DFT results

formula, space group, system, method, work function [eV]
MnBiO4, Cmmm, "(010) surface, 6.7 Å film", PBEsol, 6.33
InCu2Ba, P6_3/mmc, "(10-10) face, d_slab = 7.8 Å", r2SCAN, 2.91
Al4CuNi5, P4/mmm, "(110) face, d_slab = 8.1 Å", PBEsol, 4.82
Sc3Ga2N5, Immm, "(001) surface, 7.7 Å film", PBEsol, 3.11
SnInAu2, Pmmn, "(100) face, d_slab = 6.4 Å", r2SCAN+SOC, 4.36
Cu2PdHf2, P4/mbm, "(100) face, d_slab = 13.6 Å", HSE06, 3.68
Pt4BaSi4, I4/m, "(001) face, d_slab = 9.2 Å", r2SCAN+SOC, 4.07
Co4YBaP4, P4/mmm, "(101) face, d_slab = 10.6 Å", HSE06, 4.57